Calculated properties

crystal  case  functional  remark  passivation reaction energy (negative if exothermic) exchanging atoms with F2 molecules and O2 molecules (Fermi level at mid-gap of monolayer WSe2) [eV]
O dangling bond (backed by two Al) with F in place of the O near the interface of amorphous Al2O3 on monolayer WSe2  1.3 Å into the amorphous Al2O3 from interface 1  r2SCAN+rVV10  one site in one model; the defect moves or rebonds away from this site; not checked against measurements  -0.86